compound	space group	functional	formation energy [eV per atom]	expt.
Li3IrAs6	R-3c, No. 167	r²SCAN+D4	-0.30	-
NaSrB5O9	P1, No. 1	r²SCAN+rVV10	-2.69	-
CaCN2	P63/mmc, No. 194	r2SCAN	-1.02	CaCN2 (R-3m): formation enthalpy -84 kcal/mol (298 K)
TiIrBi	F-43m	r²SCAN+rVV10	-0.55	-